First-principles data

According to r²SCAN, rhombohedral Nb6Tc7Al in R-3 has a density ρ of 9.59 g/cc, a ΔE vs. competing phases of -5 meV atom⁻¹, a cohesive energy per atom of 6.58 eV per atom and a density of states at the Fermi energy of 0.50 per eV per atom. According to r²SCAN, the (301) surface of MoPt8 in I4/mmm has an E_vac − EF of 5.53 eV. At the r²SCAN level, monoclinic Na2Li2ZnTeO6 in C2/m shows an incompressibility of 83 GPa. According to r²SCAN, a He interstitial defect (He_i) in orthorhombic NaPd3Si2 in Imm2 has a net cell magnetic moment change ΔM for one added He atom of 0.00 Bohr magnetons. According to r²SCAN, the (01-12) rhombohedral Au4Ti3O8 surface in R-3m has a surface energy per unit area of 0.61 J/m2. According to r2SCAN+rVV10, the (21-31) hexagonal Ba2La3Pd9P7 surface in P-6 has a surface energy per unit area of 1.06 J/m2. According to HSE, cubic Ca3CdO4 in Pm-3m has a total magnetic moment per atom of 0.00 μB/atom. According to r2SCANh, cubic MgHg3Te4 in P-43m has a cell volume per atom of 34.7 Å3/atom.